Task: estimate the DFT (r2SCAN) result for Li3ErSb2 (space group P-3m1).
Answer: absorption of a small sphere in water (400 to 700 nm) 9.9 μm²/μm³ and absorption of a small sphere in water (700 to 1350 nm) 1.2 μm²/μm³

Q: What does DFT (r2SCAN) give for orthorhombic Sc3CoSi2 (space group No. 62)?
A: The volume is 17.8 Å³/atom.

Q: What does r²SCAN+rVV10 shifted to the HSE06 gap give for triclinic C31H24N9O (space group No. 1)?
A: The refractive index at 589 nm (at 53° from c) is 1.25, the refractive index at 589 nm (at 25° from a) is 1.41 and the refractive index at 589 nm (at 31° from b) is 1.96.

Q: What does r²SCAN+U give for tetragonal MgFeVO4 (space group No. 76)?
A: The mean Bader basin volume (Mg) is 5.3 Å³, the mean Bader basin volume (Fe) is 7.6 Å³, the mean Bader basin volume (V) is 7.7 Å³ and the mean Bader basin volume (O) is 13.7 Å³.